Computed values

Compound & Symmetry & Case & Functional & Remark & Result \\
\hline
GaAlSb₂ & P-4m2, tetragonal & interstitial phosphorus atom (Pᵢ), ordered alloy, under the most favorable growth conditions for the defect, Δμ_P = -0.98 eV relative to the elemental phase & r²SCAN+rVV10 with HSE06 band edges & a lower state may be missing; not checked against measurements & formation energy at the VBM for charge state +1 2.93 eV; formation energy at the VBM for charge state 0 3.33 eV; formation energy at the VBM for charge state -1 3.84 eV; energy of defect formation with the Fermi level at the gap centre 3.30 eV \\
Mg₃CdTe₄ & P-43m, cubic & aluminum at the magnesium position (AlMg), ordered alloy, under the most favorable growth conditions for the defect, Δμ_Al = 0 eV and Δμ_Mg = -1.11 eV relative to the elemental phases & r²SCAN+rVV10 with HSE06 band edges & not checked against measurements & formation energy at the VBM for charge state +1 -1.38 eV; formation energy at the VBM for charge state -1 3.90 eV; energy of defect formation with the Fermi level at the gap centre 0.00 eV \\
Al₂SbAs & P-4m2, tetragonal & interstitial tantalum atom (Taᵢ), ordered alloy, under the most favorable growth conditions for the defect, Δμ_Ta = -0.44 eV relative to the elemental phase & r²SCAN+rVV10 with HSE06 band edges & a lower state may be missing; an unsure finite-size correction; not checked against measurements & formation energy at the VBM for charge state +3 2.25 eV \\
InAl₃P₄ & P-43m, cubic & interstitial silicon atom (Siᵢ), ordered alloy, chemical potentials referenced to the elemental phases & HSE & a lower state may be missing; the guest may have taken a host atom's site; not checked against measurements & formation energy at the VBM for charge state +4 0.17 eV; formation energy at the VBM for charge state 0 3.92 eV \\
ferroelectric lithium metaniobate & - & iron at the lithium position (FeLi), dopant-favourable growth limit, (Δμ_Fe, Δμ_Li) = (0, -2.33) eV with respect to the elements & r²SCAN with HSE06 band edges & an unsure finite-size correction; not checked against measurements & formation energy at the VBM for charge state +7 -11.47 eV \\
Al₄Sb₃As & P-43m, cubic & interstitial palladium atom (Pdᵢ), ordered alloy, under the most favorable growth conditions for the defect, Δμ_Pd = -1.36 eV relative to the elemental phase & r²SCAN+rVV10 with HSE06 band edges & a lower state may be missing; the defect may not keep this charge in a larger cell; an unsure finite-size correction; not checked against measurements & formation energy at the VBM for charge state +3 2.15 eV \\
lead zirconate titanate 50/50 (Pb₂ZrTiO₆) & R3m, rhombohedral & interstitial platinum atom (Ptᵢ), dopant-favourable growth limit, μ_Pt − μ_Pt(elemental) = 0 eV & r²SCAN with HSE06 band edges + a hydrogenic model with r²SCAN's band mass & a lower state may be missing; not checked against measurements & formation energy at the VBM for charge state 0 6.50 eV \\
fluorite calcium difluoride & - & gold at the calcium position (AuCa), chemical potentials referenced to the elemental phases & HSE & not checked against measurements & formation energy at the VBM for charge state -1 14.72 eV; formation energy at the VBM for charge state -3 29.01 eV \\
tetragonal lead titanate & - & substitutional cerium on the lead site, in the growth that favours it most, with chemical potentials relative to the elements of -5.8 eV for Ce and 0 eV for Pb & r²SCAN with HSE06 band edges & not checked against measurements & formation energy at the VBM for charge state +2 -3.00 eV; formation energy at the VBM for charge state +1 -1.73 eV; energy of defect formation with the Fermi level at the gap centre -0.20 eV \\
GaAl3P4 & P-43m & Ag on Ga's site, an ordered alloy, in the growth that favours it most, with chemical potentials relative to the elements of 0 eV for Ag and -0.97 eV for Ga & r²SCAN with HSE06 band edges & not checked against measurements & formation energy at the VBM for charge state +1 1.94 eV; formation energy at the VBM for charge state 0 2.18 eV; formation energy at the VBM for charge state -2 4.34 eV \\
zinc-blende GaP & F-43m & Pd on Ga's site, in the growth that favours it most, with chemical potentials relative to the elements of -0.68 eV for Pd and -0.64 eV for Ga & r²SCAN with HSE06 band edges & not checked against measurements & formation energy at the VBM for charge state 0 2.21 eV; formation energy at the VBM for charge state -1 3.00 eV; formation energy at the VBM for charge state -2 4.53 eV; formation energy at the VBM for charge state -3 6.66 eV; energy of defect formation with the Fermi level at the gap centre 1.87 eV \\
ScAl7N8 & Cm & interstitial Mn, an ordered alloy, in the growth that favours it most, with chemical potentials relative to the elements of 0 eV for Mn & r²SCAN with HSE06 band edges & a lower state may be missing; the host itself is unstable; the chemical potentials are unsure; an unsure finite-size correction; not checked against measurements & formation energy at the VBM for charge state +4 -3.14 eV; formation energy at the VBM for charge state +3 -2.38 eV \\
hafnium(IV) silicate (HfSiO₄) & I4₁/amd, tetragonal & tantalum at the silicon position (TaSi), dopant-favourable growth limit, (Δμ_Ta, Δμ_Si) = (-0.46, -1.02) eV with respect to the elements & r²SCAN with HSE06 band edges & an unsure finite-size correction; not converged with the cell's size; not checked against measurements & formation energy at the VBM for charge state -5 35.19 eV \\
ferroelectric LiTaO3 & R3c & Ag on Li's site, in the growth that favours it most, with chemical potentials relative to the elements of 0 eV for Ag and -3.31 eV for Li & r²SCAN with HSE06 band edges & not checked against measurements & formation energy at the VBM for charge state +4 -4.81 eV; formation energy at the VBM for charge state +3 -3.82 eV; formation energy at the VBM for charge state +2 -2.66 eV; formation energy at the VBM for charge state +1 -0.90 eV; formation energy at the VBM for charge state 0 0.96 eV; energy of defect formation with the Fermi level at the gap centre 0.96 eV \\
β-Ga2O3 & C2/m & P on O's site, on the 4i site with 3 Ga neighbours at a mean 1.87 Å, in the growth that favours it most, with chemical potentials relative to the elements of -0.64 eV for P and -3.21 eV for O & r²SCAN with HSE06 band edges & not checked against measurements & formation energy at the VBM for charge state +1 0.35 eV \\
MgZnO₂ & Pmc2₁, orthorhombic & interstitial nickel atom (Niᵢ), ordered alloy, under the most favorable growth conditions for the defect, Δμ_Ni = 0 eV relative to the elemental phase & r²SCAN with HSE06 band edges & a lower state may be missing; an unsure finite-size correction; not checked against measurements & formation energy at the VBM for charge state +4 -1.16 eV; formation energy at the VBM for charge state +3 -1.66 eV; formation energy at the VBM for charge state +2 -1.98 eV; energy of defect formation with the Fermi level at the gap centre 1.88 eV \\
Zn₄SeS₃ & P-43m, cubic & cobalt at the zinc position (CoZn), ordered alloy, under the most favorable growth conditions for the defect, Δμ_Co = 0 eV and Δμ_Zn = -0.91 eV relative to the elemental phases & r²SCAN with HSE06 band edges & not checked against measurements & formation energy at the VBM for charge state 0 0.13 eV; formation energy at the VBM for charge state -1 2.67 eV; formation energy at the VBM for charge state -2 6.67 eV; energy of defect formation with the Fermi level at the gap centre 0.13 eV \\
Si2CN4 & Aea2 & Ba on Si's site, with chemical potentials relative to the elements of -3.73 eV for Ba and -2.98 eV for Si & r²SCAN with HSE06 band edges & the host itself is unstable; the chemical potentials are unsure; not converged with the cell's size; not checked against measurements & formation energy at the VBM for charge state 0 5.35 eV; formation energy at the VBM for charge state -1 6.71 eV; formation energy at the VBM for charge state -2 8.88 eV; energy of defect formation with the Fermi level at the gap centre 3.11 eV \\
luzonite Ga₃AlAs₄ & P-43m, cubic & niobium at the aluminum position (NbAl), ordered alloy, under the most favorable growth conditions for the defect, Δμ_Nb = -1.35 eV and Δμ_Al = -1.01 eV relative to the elemental phases & r²SCAN with HSE06 band edges & not checked against measurements & formation energy at the VBM for charge state +2 1.85 eV; formation energy at the VBM for charge state +1 1.93 eV; formation energy at the VBM for charge state 0 2.35 eV; formation energy at the VBM for charge state -1 4.25 eV; formation energy at the VBM for charge state -2 6.54 eV; energy of defect formation with the Fermi level at the gap centre 2.35 eV \\
InAlP2 & P-4m2 & Fe on In's site, in the growth that favours it most, with chemical potentials relative to the elements of -0.14 eV for Fe and 0 eV for In & r²SCAN with HSE06 band edges & not checked against measurements & formation energy at the VBM for charge state 0 1.45 eV; formation energy at the VBM for charge state -1 2.57 eV; formation energy at the VBM for charge state -2 4.87 eV; energy of defect formation with the Fermi level at the gap centre 1.44 eV \\
cubic lanthanum(III) oxide & Ia-3, cubic & interstitial ruthenium atom (Ruᵢ), dopant-favourable growth limit, μ_Ru − μ_Ru(elemental) = 0 eV & r²SCAN with HSE06 band edges & a lower state may be missing; not checked against measurements & formation energy at the VBM for charge state +3 -4.25 eV; formation energy at the VBM for charge state +2 -2.52 eV; formation energy at the VBM for charge state +1 0.71 eV; formation energy at the VBM for charge state 0 4.28 eV; energy of defect formation with the Fermi level at the gap centre 2.40 eV \\
rhombohedral barium titanium oxide & R3m, rhombohedral & interstitial iron atom (Feᵢ), dopant-favourable growth limit, μ_Fe − μ_Fe(elemental) = 0 eV & r²SCAN with HSE06 band edges & a lower state may be missing; not checked against measurements & formation energy at the VBM for charge state +4 -5.54 eV; formation energy at the VBM for charge state +3 -4.61 eV; formation energy at the VBM for charge state +2 -1.91 eV; formation energy at the VBM for charge state +1 1.24 eV; energy of defect formation with the Fermi level at the gap centre 1.33 eV \\
monoclinic As2Se3 & P21/c & Cr on As's site, on the 4e site with 3 Se neighbours at a mean 2.42 Å, in the growth that favours it most, with chemical potentials relative to the elements of -1.8 eV for Cr and 0 eV for As & r²SCAN+rVV10 with HSE06 band edges & the defect may not keep this charge in a larger cell; not checked against measurements & formation energy at the VBM for charge state +2 1.68 eV \\
hafnium zirconate (HfZrO₄) & Cmmm, orthorhombic & palladium at the zirconium position (PdZr), dopant-favourable growth limit, (Δμ_Pd, Δμ_Zr) = (-0.08, -9.04) eV with respect to the elements & r²SCAN with HSE06 band edges & the host itself is unstable; the chemical potentials are unsure; not checked against measurements & formation energy at the VBM for charge state 0 1.41 eV; formation energy at the VBM for charge state -1 3.83 eV; formation energy at the VBM for charge state -2 6.44 eV; formation energy at the VBM for charge state -3 10.61 eV; formation energy at the VBM for charge state -4 14.86 eV; energy of defect formation with the Fermi level at the gap centre 1.14 eV \\
antimonselite (antimony(III) selenide) & - & barium at the antimony position (BaSb), substituting at Wyckoff site 4c with 6 Se around it at a mean 2.95 Å, best-case growth environment for doping, Ba at -5.14 eV and Sb at -0.71 eV versus their elemental reservoirs & r²SCAN+rVV10 with HSE06 band edges & not checked against measurements & formation energy at the VBM for charge state +1 0.68 eV; formation energy at the VBM for charge state -1 1.23 eV; energy of defect formation with the Fermi level at the gap centre 0.53 eV \\
zinc-blende AlAs & F-43m & interstitial Mn, in the growth that favours it most, with chemical potentials relative to the elements of -0.33 eV for Mn & r²SCAN with HSE06 band edges & a lower state may be missing; not checked against measurements & formation energy at the VBM for charge state +2 -0.29 eV; formation energy at the VBM for charge state +1 1.04 eV; formation energy at the VBM for charge state 0 2.82 eV; energy of defect formation with the Fermi level at the gap centre 1.79 eV \\
Ga₃AlP₄ & P-43m, cubic & interstitial nickel atom (Niᵢ), ordered alloy, under the most favorable growth conditions for the defect, Δμ_Ni = -0.47 eV relative to the elemental phase & r²SCAN with HSE06 band edges & a lower state may be missing; not checked against measurements & formation energy at the VBM for charge state +2 1.25 eV; formation energy at the VBM for charge state +1 1.22 eV; formation energy at the VBM for charge state 0 1.80 eV; formation energy at the VBM for charge state -2 7.13 eV; energy of defect formation with the Fermi level at the gap centre 1.80 eV \\
zirconium oxide (ZrO₂) & P4₂/nmc, tetragonal & aluminum at the zirconium position (AlZr), dopant-favourable growth limit, (Δμ_Al, Δμ_Zr) = (-6.62, -8.96) eV with respect to the elements & r²SCAN with HSE06 band edges & not checked against measurements & formation energy at the VBM for charge state +3 -2.08 eV \\
Ge4SeS3 & P-1 & Pb on Ge's site, an ordered alloy, on the 2i site with 3 S neighbours at a mean 2.44 Å, in the growth that favours it most, with chemical potentials relative to the elements of -0.92 eV for Pb and 0 eV for Ge & r²SCAN+rVV10 with HSE06 band edges & not checked against measurements & formation energy at the VBM for charge state 0 0.19 eV; energy of defect formation with the Fermi level at the gap centre 0.19 eV \\
gallium(III) antimonide (GaSb) & - & interstitial palladium atom (Pdᵢ), dopant-favourable growth limit, μ_Pd − μ_Pd(elemental) = -0.97 eV & r²SCAN+rVV10 with HSE06 band edges & an unsure finite-size correction; a lower state may be missing; the defect may not keep this charge in a larger cell; not checked against measurements & formation energy at the VBM for charge state +1 1.68 eV \\